At the MS2 level, HfReSi in P-62m shows a density of states within about 0.4 eV of the Fermi level of 0.290 states/eV per atom.

According to PBEsol, substitutional In on the Pb site (InPb) in Ag₅Pb₂O₆ in P-31m (with 16.7% indium) has a density of states within about 0.4 eV of the Fermi level of 0.090 states/eV per atom.

At the LDA level, NiCuAl₂ in P4/mmm shows a density of states within about 0.4 eV of the Fermi level of 0.236 states/eV per atom.

According to LDA, Si₇C₃Ge₄ in R3m has a density of states within about 0.4 eV of the Fermi level of 0.123 states/eV per atom.

At the LDA level, substitutional Sn on the Si site (SnSi) (site 5 of 5) in Co₄NiSi₁₀ in R-3m (with 10% tin) shows a density of states within about 0.4 eV of the Fermi level of 0.305 states/eV per atom.

At the r²SCAN level, Ni₃CuAuAg₃Sn₄ in P2/m shows a density of states within about 0.4 eV of the Fermi level of 0.369 states/eV per atom.

According to PBE, a neutral C self-interstitial (Cᵢ) in Ge₂SiC in P3m1 (supercell size: 36 atoms) has a density of states within about 0.4 eV of the Fermi level of 0.235 states/eV per atom.

According to RPBE+SOC, Si₂CGe in R3m has a density of states within about 0.4 eV of the Fermi level of 0.207 states/eV per atom.